Simulation summary

* tetragonal CdAs2 (I4122), copper dopant on an arsenic site, 1 in 16: HSE06 (remark: doubtful: it includes the strain energy of another functional's geometry) energy of substitution 1.7 eV
* trigonal BaCaCu2Si2 (P-3m1), antimony dopant on a silicon site, 1 in 8: PBEsol (remark: doubtful) energy of substitution -0.8 eV
* orthorhombic ScNiZn4 (Pmma), lanthanum dopant on a scandium site, 1 in 4: r2SCAN energy of substitution 0.2 eV
* CdI2-type SiS2, iron dopant on a silicon site, 1 in 9: r²SCAN+D3(BJ) energy of substitution 0.9 eV
* Ga8P2As3Sb3 (Pm), Ge substituting for Ga (site 1 of 8), 1 in 16: PET-OMAD-S (machine-learned potential) energy of substitution 0.9 eV
* monoclinic In6GaAs6Sb (Cm), tellurium dopant on an arsenic site (site 2 of 6), 1 in 18: PBEsol (remark: doubtful: it includes the strain energy of another functional's geometry) energy of substitution 0.1 eV
* Zr4C2SbS (P-6m2), Sc substituting for Zr (site 1 of 2), 1 in 16: r2SCAN energy of substitution -0.1 eV
* tetragonal RaAgSF (P4/nmm), mercury dopant on a silver site, 1 in 8: r²SCAN+rVV10 energy of substitution 1.0 eV
* monoclinic Ba3Au3Ag2 (P21/m), palladium dopant on a silver site, 1 in 8: PET-MAD-S 1.6 (machine-learned potential) energy of substitution -0.6 eV
* trigonal PdAu3Ag5Sn3 (P3m1), copper dopant on a palladium site, 1 in 4: PET-OMAD-S (machine-learned potential) energy of substitution 0.7 eV
* orthorhombic Ru5Si3 (Pbam), cobalt dopant on a ruthenium site (next to 7 Ru and 6 Si), 1 in 20: MACE-MPA-0 (machine-learned potential) energy of substitution 0.1 eV
* PtAg4 (R-3m), Au substituting for Ag (next to 12 Ag), 1 in 28: r2SCAN energy of substitution -0.2 eV
* rhombohedral Ag3VSSe3 (R3m), chlorine dopant on a sulfur site, 1 in 4: HSE06 (remark: doubtful: it includes the strain energy of another functional's geometry) energy of substitution -0.4 eV
* cubic InP (F-43m), hafnium dopant on an indium site, 1 in 16: LDA (remark: doubtful: it includes the strain energy of another functional's geometry) energy of substitution 0.3 eV
* trigonal TaNb5C6 (P-3m1), sulfur dopant on a carbon site (site 3 of 3), 1 in 24: PBEsol (remark: doubtful) energy of substitution 0.4 eV
* tetragonal SnSe (I4/mmm), sulfur dopant on a selenium site, 1 in 18: PBEsol energy of substitution -0.1 eV